When Mg6ZnMnO8 (space group No. 123) is calculated with r2SCAN+U shifted to the HSE06 gap, the photon energy hν at the 1 per micron onset of direct absorption is 4.42 eV, the calculated E_onset − E_g is 1.15 eV, the photon energy hν at the 10 per micron onset of direct absorption is 6.09 eV, the α_direct at λ = 589 nm is 0.00 per μm and the maximum theoretical PV efficiency for a 0.5-micrometer-thick absorber (direct absorption only) is 0.1 %.